Calculated properties

| formula | space group | theory | ΔE(VB1–VB2) [eV] |
|---|---|---|---|
| LiCl·H₂O | Cmcm, No. 63 | DFT (r2SCAN) | 0.00 |
| Rb₄HI₂Cl | P2/m, No. 10 | r²SCAN+rVV10 | 0.71 |
| C₅H₆ClN₃O₂ | P1̄, No. 2 | r²SCAN+rVV10 | 0.14 |
| Ba₃Si₂B₆O₁₆ | P1̄, No. 2 | DFT (r2SCAN) | 0.01 |
| Cs6BrCl5 | C2/m | r²SCAN+rVV10 | 0.00 |
| KLaSiS₄ | P2₁/m, No. 11 | r²SCAN+rVV10 | 0.16 |
| C₁₇H₁₆Br₂N₂ | P2₁, No. 4 | r²SCAN+rVV10 | 0.00 |
| Cs₂Pd(N₃)₄ | P2₁/c, No. 14 | DFT (r2SCAN) | 0.00 |
| Sr₂UO₂N₂ | I4/mmm, No. 139 | DFT (r2SCAN) | 1.15 |
| SnIrS | P2₁/c, No. 14 | DFT (r2SCAN) | 0.80 |
| Bi2ScO4F | P4/mmm | DFT (r2SCAN) | 0.48 |
| BaCuSiTe3 | Pc | r²SCAN+rVV10 | 0.00 |
| KSrHgBi | F4̄3m, No. 216 | r²SCAN+rVV10 | 0.49 |
| GaO | Immm | DFT (r2SCAN) | 2.00 |
| K₂AuPO₄ | P2₁/m, No. 11 | DFT (r2SCAN) | 1.37 |
| Na₄OsH₆ | R3̄c, No. 167 | DFT (r2SCAN) | 0.00 |